First-principles data

According to GGA-PBEsol, Ag₄Si₃ (I4mm, tetragonal) has a mean atomic volume of 15.9 Å3/atom.

At the r2SCAN meta-GGA level, CsAg₂AuS₂ (C2/c, monoclinic) shows a mean atomic volume of 30.7 Å3/atom.